Simulation summary

* alpha-quartz silicon dioxide (P3221), phosphorus–phosphorus defect pair (P_{Si}–P_{Si}), spin-polarized, total moment 1 μB at charge state -1 and 0 μB at charge state -2, not the lowest-energy structure but a metastable one at charge state -1: HISS (remark: one charge is never the lowest (negative U); one vibration describes it poorly; other motions may carry the capture; such barriers missed their lab check, and real ones can be far lower) Marcus activation energy for electron capture by the defect in charge state -1 0.05 eV